chalcopyrite MgSiN2 [I-42d] by SCAN → energy of formation -1.40 eV per atom
GaAl2N2As [I-4m2] by PET-OMat-S (machine-learned potential) → energy of formation -0.54 eV per atom
Bi3SbTe4S2 [Pm] by HSE06+D3(BJ) → energy of formation -0.31 eV per atom
ZrAuIn [P6_3/mmc] by GGA-PBEsol → energy of formation -0.48 eV per atom